Computed values

1. RbKS (Pnma): r2SCAN shear modulus G 10 GPa, Young's modulus (Y) 26 GPa
2. BaK4Sb2 (R-3m, no. 166): r²SCAN+rVV10 shear modulus G 9 GPa, Young's modulus (Y) 24 GPa